Simulation summary

compound & case & theory & remark & initial-state O 1s binding-energy shift (relative to its element's mean in the defect-free film) [eV] & initial-state O 1s binding-energy shift (relative to the same atom without the defect) [eV] \\
\hline
amorphous phase of In-Ga-Zn-O with 1:2:1 cation stoichiometry & O atom (bonded to 2 Ga and 1 Zn; 3.44 Å from the defect) at interstitial H (charge -1; as a hydroxyl; nearest metals Zn at 2.5 Å, Zn at 2.5 Å, Ga at 2.6 Å, Ga at 2.6 Å and Ga at 2.9 Å) & r²SCAN & not checked against measurements; a learned potential made the glass; metals trap two of the electrons, and in HSE06 such forms are almost never as stable as charge +1; includes a lasting rearrangement of the glass; without the cell's charged background, about 0.2 eV higher per unit of positive charge; with the core hole its sign may differ & -0.83 & -0.10 \\